Within DFT (PBE), CsAuSe (space group Cmcm) is found to have a mean electron effective mass of 0.52 m_e.